{"formula": "theta-aluminium oxide", "case": "Mo hopping between interstitial positions, path: the lowest for long-range travel along one line, charge +2", "xc": "PBEsol", "remark": "a rival form or path lies close; the supercell may bias an open shell's anisotropy; not checked against measurements", "slope of migration energy vs. tensile biaxial strain in the (001) plane [meV/%]": -456, "change in migration barrier per unit tensile strain, uniaxial stress along [100] [meV/%]": -168}